DFT results

Ba8Pd3P (R-3m)
functional: r2SCAN+rVV10
G: 5.7 GPa
Young's modulus: 15.1 GPa
Poisson's ratio (μ): 0.32
mass per unit volume: 4.32 g/cm^3
B: 13.6 GPa
universal anisotropy index A^U: 1.3

Ti2Pd6Pt (#12)
functional: r2SCAN meta-GGA
G: 69.3 GPa
Young's modulus: 186 GPa
Poisson's ratio (μ): 0.34
mass per unit volume: 11.5 g/cm^3
B: 199 GPa
universal anisotropy index A^U: 1.3